DFT results

Within r²SCAN, the HfOs/AlN(0001) metal-semiconductor junction is found to have an interface energy of 2.55 J/m².
Within r²SCAN, the PdCu/GaAs(110) metal-semiconductor junction is found to have an interface energy of 0.14 J/m².
I-42d ZnSnAs2(110) on top of F-43m AlAs(110) was studied in r2SCAN+rVV10, where its work of separation equals 1.75 J/m², its shortest distance across equals 2.43 Å and its interface dipole equals 0.01 eV.
Within r2SCAN+rVV10, Fm-3m Rb2S(110) on top of F-43m CuBr(110) is found to have a work of separation of 0.70 J/m², a shortest distance across of 2.20 Å and an interface dipole of -2.95 eV.
the R-3m Bi2Te2Se(0001)/Cmc21 Ag5SbS4(110) heterojunction was studied in r2SCAN+rVV10 with HSE06 band edges, where its valence offset (film less substrate) equals 0.61 eV.
Within a dielectric-dependent hybrid with spin–orbit coupling, the interface of BiScO3 with BaxPb1−xTiO3 (x = 0.5), pseudomorphic on Ba0.5Pb0.5TiO3(001) (remark: this method failed a lab check: barrier for electrons) is found to have an electron barrier from the first layer into the second of -1.090 eV.
I4/mmm WSi2(110) on a Pm-3m SrTiO3(110) substrate was studied in r2SCAN+rVV10 with HSE06 band edges (remark: this method failed a lab check: a barrier's change between two metals on one substrate), where its electron barrier equals 0.16 eV and its hole barrier equals 3.17 eV.
the Ag(111)/rutile-structured SiO2(110) interface was studied in r2SCAN+rVV10 (remark: this method failed a lab check: a work of adhesion's change between two substrates), where its work of separation equals 0.69 J/m², its work of adhesion (at most twice the metal's surface energy) equals 0.69 J/m² and its contact angle equals 116 degrees. When Ag on SiO2 is measured, the work of adhesion is 0.174 J/m² (1373 K, liquid metal, in He-5%H2, sessile drop).
Within r2SCAN+rVV10, Pm-3m LuMg(100) on top of P63mc InN(10-10) is found to have a shortest distance across of 2.28 Å and an interface dipole of -0.85 eV.
the P4/nmm BiOF(001)/Fd-3m Ca2Ta2O7(100) heterojunction was studied in r2SCAN+rVV10 with HSE06 band edges, where its valence offset (film less substrate) equals -1.45 eV.
Pm-3m Ni3Ge(100) on I-42m Cu2CdGeSe4(001) was studied in r2SCAN+rVV10 (remark: this method failed a lab check: work of separation), where its work of separation equals 2.86 J/m².
Within r²SCAN, crystalline W3TiN4/a-Al2O3 (remark: a learned potential made the glass; this method failed its lab check) is found to have an effective work function of 5.116 eV.
Fm-3m NdN(100) on top of Fm-3m SrSe(100) was studied in r2SCAN+rVV10, where its work of separation equals 0.51 J/m², its shortest distance across equals 2.98 Å and its interface dipole equals -0.02 eV.
a film of a-Sc2Ti2O7 on Si was studied in dielectric-dependent PBE0 (remark: a learned potential made the glass; this method failed its lab check), where its computed insulator gap equals 5.088 eV.
Within HSE06, Bi in place of Ge at the interface of NiGe(010) on Ge(001) (1.55×10¹⁴ per cm²) (remark: an idealized interface; the same calculation in r2SCAN failed its lab check) is found to have an energy relative to the main interface site (in place of Ge, in the interior of Ge) of 1.09 eV, an energy relative to the main interface site (in place of Ge, in the third atomic layer of Ge) of 0.35 eV, an energy relative to the main interface site (in place of Ge, in the first atomic layer of Ge) of 0.00 eV and an energy relative to the main interface site (in place of Ge, in the interior of NiGe) of 0.92 eV.
Within r2SCAN+rVV10, bilayer Zr2AsTe2 is found to have a normal stiffness of 52.3 GPa/nm, a shear stiffness of 19.3 GPa/nm and a gap between the layers' outermost nuclei of 3.246 Å.